Simulation summary

crystal  system  functional  remark  energy of the initial state relative to the neutral site alone and an isolated H atom [eV]
an O vacancy near the interface of SiO2 on the polar faces of GaN  6.1 Å into the amorphous SiO2 from interface 1, the Ga face, (0001), of GaN against SiO2, total charge 0, reaction: Si-Si + a free H atom → Si• + H-Si, or a bridge of H  LC-ωPBE  one path at one site in one model; the start is hardly a minimum; not checked against measurements  0.06